Compound; Space group; Functional; Result
C1 F2 Ti2; P-3m1; r2SCAN+rVV10; "shortest Ti–C distance 2.09 Å; shortest Ti–F distance 2.14 Å"
Br1 Cs2 I3 Pb1; I4mm; r2SCAN+rVV10; "shortest Pb–Br distance 2.94 Å; shortest Pb–I distance 3.12 Å; shortest Cs–Br distance 3.54 Å; shortest Cs–I distance 3.69 Å"
C1 Co1 Y2; Immm; r2SCAN+rVV10; "shortest Co–C distance 1.82 Å; shortest Y–C distance 2.44 Å"
Y3ZnC3; Pmma; r2SCAN+rVV10; "C–C nearest-neighbor distance 1.31 Å; shortest Zn–C distance 2.05 Å; shortest Y–C distance 2.36 Å"
zirconium trisulphide (ZrS3); P2_1/m; r2SCAN+rVV10; "S–S nearest-neighbor distance 2.07 Å; shortest Zr–S distance 2.61 Å"
Ag2 Al1 In1 Te4; I-4; r2SCAN+rVV10; "shortest Al–Te distance 2.63 Å; shortest Ag–Te distance 2.77 Å; shortest In–Te distance 2.80 Å"
Ag6BiF12; P-1; r2SCAN meta-GGA; "shortest Ag–F distance 2.08 Å; shortest Bi–F distance 2.19 Å"
Cs3 Pm1 Pr2 S6; C2/m; r2SCAN+rVV10; "shortest Pm–S distance 2.85 Å; shortest Pr–S distance 2.89 Å; shortest Cs–S distance 3.49 Å"
pavonite (AgBi3S5); -; r2SCAN meta-GGA; "shortest Ag–S distance 2.55 Å; shortest Bi–S distance 2.59 Å"
Bi1 Ta1 Ti1; P4/nmm; r2SCAN+rVV10; "shortest Ti–Ta distance 2.82 Å; shortest Ti–Bi distance 3.00 Å"
Cu3Mo2O9; Pnma; r2SCAN meta-GGA; "shortest Mo–O distance 1.71 Å; shortest Cu–O distance 1.86 Å"
L12 MnZn3; Pm-3m; r2SCAN meta-GGA; shortest Mn–Zn distance 2.69 Å
S3 Sc6 Se2; C2/m; r2SCAN meta-GGA; "shortest Sc–S distance 2.54 Å; shortest Sc–Se distance 2.70 Å"
N2 Ti3 Zn1; P6_3/mmc; r2SCAN meta-GGA; "shortest Ti–N distance 2.03 Å; shortest Zn–Ti distance 2.80 Å"
Be2 Mg1 S3; Cc; r2SCAN meta-GGA; "shortest Be–S distance 2.10 Å; shortest Mg–S distance 2.40 Å"
Ag4 Ba1 Mg6; P-6m2; r2SCAN meta-GGA; "shortest Mg–Ag distance 2.75 Å; shortest Ba–Mg distance 3.64 Å"
Pt1 S1 Se1; C2/m; r2SCAN+rVV10; "shortest Pt–S distance 2.38 Å; shortest Pt–Se distance 2.50 Å"
Ga3 Re1; P4_2/mnm; r2SCAN meta-GGA; shortest Re–Ga distance 2.49 Å
Ag1 Ga1 Se4 Zn2; I-42m; r2SCAN meta-GGA; "shortest Ga–Se distance 2.42 Å; shortest Zn–Se distance 2.47 Å; shortest Ag–Se distance 2.62 Å"
Br2 I4 Pt1 Tl2; C2/m; r2SCAN+rVV10; "shortest Pt–Br distance 2.49 Å; shortest Pt–I distance 2.68 Å; shortest Tl–Br distance 3.34 Å"
Al17 N3 O21; P1; r2SCAN meta-GGA; "shortest Al–O distance 1.74 Å; shortest Al–N distance 1.80 Å"
La1 Ru1 Si1; P4/nmm; r2SCAN meta-GGA; "shortest Ru–Si distance 2.42 Å; shortest La–Ru distance 3.10 Å"
Cd1 Hg2 Mg1 S4; I-42m; r2SCAN+rVV10; "shortest Mg–S distance 2.44 Å; shortest Cd–S distance 2.53 Å; shortest Hg–S distance 2.55 Å"
Cl10 Co1 W2; Cc; r2SCAN+U+rVV10; "shortest W–Cl distance 2.27 Å; shortest Co–Cl distance 2.37 Å"
Au2 Ba4 Sr5; P2/m; r2SCAN+rVV10; "shortest Sr–Au distance 3.16 Å; shortest Ba–Au distance 3.17 Å; Sr–Sr nearest-neighbor distance 4.31 Å"
In2Si2O7; C2/m; r2SCAN meta-GGA; "shortest Si–O distance 1.61 Å; shortest In–O distance 2.12 Å"
Ni1 P1 V1; Pnma; r2SCAN meta-GGA; "shortest Ni–P distance 2.23 Å; shortest V–P distance 2.44 Å"
IrF3; R-3c; r2SCAN meta-GGA; shortest Ir–F distance 2.01 Å
scandium sesquitelluride (Sc2Te3); Fddd; r2SCAN+rVV10; shortest Sc–Te distance 2.90 Å
Fe1 La1; R-3m; r2SCAN+rVV10; "Fe–Fe nearest-neighbor distance 2.46 Å; shortest La–Fe distance 2.93 Å"
Ga2 O5 Sr2; Pbca; r2SCAN meta-GGA; "shortest Ga–O distance 1.82 Å; shortest Sr–O distance 2.47 Å"
Nb4 S8 V1; P6_3/mmc; r2SCAN meta-GGA; "shortest V–S distance 2.44 Å; shortest Nb–S distance 2.45 Å"